DFT results

[rev-vdW-DF2] fully strained (unrelaxed in-plane) epitaxial Co layer on Pt(110) (remark: the same calculation in r2SCAN+rVV10 missed its lab check on wetting): formation energy per atom of monolayer 1 relative to the unstrained bulk metal (negative = wetting) = -0.04 eV, excess surface energy of the monolayer-covered substrate over the bare substrate, bulk-metal reference = -0.06 J/m2, energy released per atom on forming the first monolayer from free gas-phase atoms (positive if exothermic) = 5.21 eV, energy per film atom to move the first monolayer from on top of the substrate to just below its top layer = 0.08 eV
[one-shot HSE06 on r2SCAN+rVV10 orbitals and geometries] a free-standing (110) film of 12 cation layers cut from rock salt (Fm-3m) AlN, bare (remark: not checked against measurements; the k-mesh can miss a band edge): electron affinity E_vac − E_C (bulk E_C, avg. of both faces) = 0.14 eV